With DFT-r2SCAN, we obtain for Mg8PtGe2 (C2/m) a volume of 19.6 Å³ per atom.
Calculations on V3F10 (Pmma) with r2SCAN+U yield a states at the Fermi level of 0.26 per eV per atom.
With DFT-r2SCAN, we obtain for ScAu2Zn2Ga (P-3m1) a formation energy of -0.44 eV per atom.
Calculations on Ba2Sr(BO3)2 (R-3m) with DFT-r2SCAN yield a bulk over shear modulus of 2.61, a longitudinal sound speed of 5.07 km/s, a transverse sound speed of 2.55 km/s, a mean sound speed of 2.86 km/s, a Debye temperature of 346 K and a minimum lattice thermal conductivity of 0.93 W/(m K).
Calculations on TlS3Cl (P-1) with r2SCAN+rVV10 yield a hole mass (at 24° from the normal to the bc plane) of 0.95 m_e, a hole mass (at 9° from [110]) of 1.8 m_e and a hole mass (at 21° from the normal to the ab plane) of 2.9 m_e.
With DFT-r2SCAN, we obtain for InRhPuO6 (P-31c) a nearest neighbours (Rh–O) of 2.02 Å, a nearest neighbours (Pu–O) of 2.09 Å and a nearest neighbours (In–O) of 2.18 Å.
Calculations on CaScBi2 (R-3m) with r2SCAN+rVV10 yield a wavelength (dip in reflectance) of 490 nm and a reflectance (dip in reflectance) of 30 %.
With r2SCAN+U, we obtain for Ag2NiF8 (P21/c) a gap slope with pressure of -51.5 meV/GPa, a calculated gap slope with log volume of 1.79 eV, a calculated least direct gap slope with log volume of 1.65 eV, a log moment slope with log volume of -0.05 and a hydrostatic bulk modulus of 34.7 GPa.